Simulation summary

Task: estimate the DFT (r2SCAN) result for Ni2SmBaO6 in No. 123 (remark: 4f moments left out).
Answer: largest atomic moment 0.73 μB, magnetisation 0.10 T, size of the spin polarisation at Fermi level 89 % and lead of parallel spins over the best other order 34 meV per magnetic atom

Q: What does r²SCAN+rVV10 give for CrKSe3 in No. 63?
A: The largest atomic moment is 2.79 μB, the magnetisation is 0.00 T and the lead of parallel spins over the best other order is -1.1 meV per magnetic atom.

Task: estimate the r²SCAN+rVV10 result for PuCl4 in I41/amd.
Answer: largest atomic moment 3.95 μB, magnetisation 0.36 T and lead of parallel spins over the best other order 1 meV per magnetic atom

Q: What does hybrid DFT (HSE06) give for CuFeS2 in I-42d?
A: The largest atomic moment is 3.70 μB and the magnetisation is 0.00 T.
When it is measured, the ordered moment is 3.9 μB (chalcopyrite, for Fe).

Q: What does DFT (r2SCAN) give for Sn2MnF6 in No. 1?
A: The largest atomic moment is 4.18 μB, the magnetisation is 0.00 T and the lead of parallel spins over the best other order is -17 meV per magnetic atom.

Q: What does DFT (r2SCAN) give for TlLi4Te3 in No. 123?
A: The largest atomic moment is 0.21 μB, the magnetisation is 0.00 T and the lead of parallel spins over the best other order is -10 meV per magnetic atom.

Task: estimate the DFT (r2SCAN) result for ReB2C in No. 12 (remark: the magnetic order is undecided).
Answer: largest atomic moment 1.14 μB, magnetisation 0.18 T, size of the spin polarisation at Fermi level 27 % and lead of parallel spins over the best other order 3 meV per magnetic atom

Task: estimate the DFT (r2SCAN) result for TiIrGa in F-43m.
Answer: largest atomic moment 0.74 μB, magnetisation 0.28 T, size of the spin polarisation at Fermi level 53 % and lead of parallel spins over the best other order 48 meV per magnetic atom

Task: estimate the DFT (r2SCAN) result for TcLaSiH in No. 129 (remark: the magnetic order is undecided).
Answer: largest atomic moment 0.81 μB, magnetisation 0.16 T, size of the spin polarisation at Fermi level 5 % and lead of parallel spins over the best other order 1.7 meV per magnetic atom

Task: estimate the r²SCAN+U result for Mn2MgF6 in No. 148 (remark: the magnetic order is undecided).
Answer: largest atomic moment 4.20 μB, magnetisation 0.86 T and lead of parallel spins over the best other order 0.1 meV per magnetic atom

Q: What does r²SCAN+U give for Ni2LiO4 in No. 74?
A: The largest atomic moment is 0.95 μB, the magnetisation is 0.18 T and the lead of parallel spins over the best other order is 3 meV per magnetic atom.

Q: What does DFT (r2SCAN) give for EuAl2O(BO3)2 in R32 (remark: the magnetic order is undecided)?
A: The largest atomic moment is 6.79 μB, the magnetisation is 0.49 T and the lead of parallel spins over the best other order is 0.0 meV per magnetic atom.

Q: What does rev-vdW-DF2 give for Hf2SeBr5 in No. 8?
A: The largest atomic moment is 0.22 μB, the magnetisation is 0.05 T, the size of the spin polarisation at Fermi level is 14 % and the lead of parallel spins over the best other order is 10 meV per magnetic atom.

Q: What does DFT (r2SCAN) give for Ir3ScB2 in No. 191 (remark: the magnetic order is undecided)?
A: The largest atomic moment is 0.25 μB, the magnetisation is 0.00 T, the size of the spin polarisation at Fermi level is 0.0 % and the lead of parallel spins over the best other order is -1 meV per magnetic atom.

Task: estimate the r²SCAN+U result for LiCo2AlO4 in Pc.
Answer: largest atomic moment 2.49 μB, magnetisation 0.00 T and lead of parallel spins over the best other order -28 meV per magnetic atom

Q: What does r²SCAN+U give for Fe2MnCoO6 in No. 146?
A: The largest atomic moment is 3.90 μB, the magnetisation is 0.00 T and the lead of parallel spins over the best other order is -112 meV per magnetic atom.

Task: estimate the DFT (r2SCAN) result for YZrS in P4/nmm.
Answer: largest atomic moment 0.24 μB, magnetisation 0.08 T, size of the spin polarisation at Fermi level 51 % and lead of parallel spins over the best other order 7 meV per magnetic atom

Q: What does DFT (r2SCAN) give for pyrite-type RhO2?
A: The largest atomic moment is 0.34 μB, the magnetisation is 0.33 T, the size of the spin polarisation at Fermi level is 30 % and the lead of parallel spins over the best other order is 15.9 meV per magnetic atom.

Task: estimate the DFT (r2SCAN) result for Y5Pt3 in P4/ncc (remark: the magnetic order is undecided).
Answer: largest atomic moment 0.04 μB, magnetisation 0.02 T, size of the spin polarisation at Fermi level 5 % and lead of parallel spins over the best other order 3 meV per magnetic atom

Task: estimate the DFT (r2SCAN) result for SnGaBa2 in No. 38.
Answer: largest atomic moment 0.12 μB, magnetisation 0.05 T, size of the spin polarisation at Fermi level 39 % and lead of parallel spins over the best other order 13 meV per magnetic atom

Task: estimate the DFT (r2SCAN) result for MnCo2O6 in No. 12.
Answer: largest atomic moment 2.36 μB, magnetisation 0.00 T, size of the spin polarisation at Fermi level 0.0 % and lead of parallel spins over the best other order -6 meV per magnetic atom

Q: What does DFT (r2SCAN) give for ScTaTcCo in F-43m?
A: The largest atomic moment is 1.17 μB, the magnetisation is 0.00 T, the size of the spin polarisation at Fermi level is 0.0 % and the lead of parallel spins over the best other order is -52 meV per magnetic atom.

Q: What does DFT (r2SCAN) give for La2CBr in No. 164?
A: The largest atomic moment is 0.09 μB, the magnetisation is 0.07 T and the size of the spin polarisation at Fermi level is 27 %.

Task: estimate the DFT (r2SCAN) result for NaN in Immm.
Answer: largest atomic moment 0.31 μB, magnetisation 0.00 T and lead of parallel spins over the best other order -121 meV per magnetic atom

Task: estimate the DFT (r2SCAN) result for BeNi2CoSi2 in No. 164.
Answer: largest atomic moment 0.79 μB, magnetisation 0.00 T, size of the spin polarisation at Fermi level 0.0 % and lead of parallel spins over the best other order -49 meV per magnetic atom

Q: What does DFT (r2SCAN) give for RuAcH3 in No. 221 (remark: the magnetic order is undecided)?
A: The largest atomic moment is 0.13 μB, the magnetisation is 0.05 T, the size of the spin polarisation at Fermi level is 7 % and the lead of parallel spins over the best other order is 2 meV per magnetic atom.

Task: estimate the DFT (r2SCAN) result for NaYbNiH4 in I4mm (remark: the magnetic order is undecided).
Answer: largest atomic moment 0.27 μB, magnetisation 0.00 T, size of the spin polarisation at Fermi level 0.0 % and lead of parallel spins over the best other order -3 meV per magnetic atom

Task: estimate the r²SCAN+U result for MnLiF3 in No. 161.
Answer: largest atomic moment 4.23 μB, magnetisation 0.00 T and lead of parallel spins over the best other order -15 meV per magnetic atom

Task: estimate the DFT (r2SCAN) result for Co3ScB in No. 221 (remark: the magnetic order is undecided).
Answer: largest atomic moment 0.55 μB, magnetisation 0.23 T, size of the spin polarisation at Fermi level 71 % and lead of parallel spins over the best other order 1 meV per magnetic atom

Q: What does r²SCAN+rVV10 give for CsNiI3 in P63/mmc?
A: The largest atomic moment is 1.42 μB, the magnetisation is 0.00 T and the lead of parallel spins over the best other order is -18 meV per magnetic atom.

Task: estimate the DFT (r2SCAN) result for YbNiBN in P4/nmm (remark: the magnetic order is undecided).
Answer: largest atomic moment 0.34 μB, magnetisation 0.00 T, size of the spin polarisation at Fermi level 0.0 % and lead of parallel spins over the best other order -4 meV per magnetic atom

Q: What does r²SCAN+rVV10 give for Cd3MnBa2As4 in No. 11?
A: The largest atomic moment is 4.13 μB, the magnetisation is 0.00 T and the lead of parallel spins over the best other order is -176 meV per magnetic atom.